Computed values

Pd2PtBi (space group Pmma) | DFT (r2SCAN) | n(Bi 6p) per atom summed over filled states: 3.0 | normalized first moment of the occupied Bi 6p projected density of states about EF: -4.49 eV
Y3Ni4B4C3 (space group I4/mmm) | DFT (r2SCAN) | n(C 2p) per atom summed over filled states: 3.3 | normalized first moment of the occupied C 2p projected density of states about EF: -3.51 eV
K1 Mn1 S3 Y1 (space group Cmcm, orthorhombic) | r2SCAN+rVV10 | n(K 3p) per atom summed over filled states: 6.0 | centre of gravity of the occupied K 3p states with respect to the top of the valence band: -13.34 eV | n(Y 4d) per atom summed over filled states: 1.8 | n(Mn 3d) per atom summed over filled states: 5.4 | centre of gravity of the occupied Mn 3d states with respect to the top of the valence band: -2.44 eV | n(S 3p) per atom summed over filled states: 4.9
N2 O5 Zr4 (space group P1, triclinic) | DFT (r2SCAN) | n(Zr 4d) per atom summed over filled states: 1.8 | centre of gravity of the occupied Zr 4d states with respect to the top of the valence band: -3.50 eV | n(O 2p) per atom summed over filled states: 4.9 | centre of gravity of the occupied O 2p states with respect to the top of the valence band: -3.33 eV | n(N 2p) per atom summed over filled states: 4.2 | centre of gravity of the occupied N 2p states with respect to the top of the valence band: -1.60 eV
Bi1 La3 N1 P1 (space group P21/m, monoclinic) | r2SCAN+rVV10 | n(La 5d) per atom summed over filled states: 1.8 | normalized first moment of the occupied La 5d projected density of states about EF: -2.47 eV | n(La 4f) per atom summed over filled states: 0.2 | normalized first moment of the occupied La 4f projected density of states about EF: -1.76 eV | n(Bi 6s) per atom summed over filled states: 1.6 | normalized first moment of the occupied Bi 6s projected density of states about EF: -10.09 eV
CsAg2MoBr8 (space group P-1) | r2SCAN+U+rVV10 | n(Cs 5p) per atom summed over filled states: 6.0 | centre of gravity of the occupied Cs 5p states with respect to the top of the valence band: -7.14 eV | n(Ag 4d) per atom summed over filled states: 9.6 | centre of gravity of the occupied Ag 4d states with respect to the top of the valence band: -3.49 eV | n(Mo 4d) per atom summed over filled states: 4.6 | centre of gravity of the occupied Mo 4d states with respect to the top of the valence band: -2.67 eV
As4 Ba3 Ni6 O24 V2 (space group P1, triclinic) | r2SCAN+U | n(As 4s) per atom summed over filled states: 0.5 | centre of gravity of the occupied As 4s states with respect to the top of the valence band: -8.77 eV | n(As 4p) per atom summed over filled states: 1.2 | centre of gravity of the occupied As 4p states with respect to the top of the valence band: -4.94 eV | n(O 2p) per atom summed over filled states: 5.0 | centre of gravity of the occupied O 2p states with respect to the top of the valence band: -2.63 eV
C2 Co1 Dy1 (space group Amm2, orthorhombic) | DFT (r2SCAN) | n(Dy 5d) per atom summed over filled states: 2.0 | normalized first moment of the occupied Dy 5d projected density of states about EF: -3.92 eV | n(Co 3d) per atom summed over filled states: 7.8 | normalized first moment of the occupied Co 3d projected density of states about EF: -1.85 eV | n(C 2p) per atom summed over filled states: 3.3 | normalized first moment of the occupied C 2p projected density of states about EF: -5.17 eV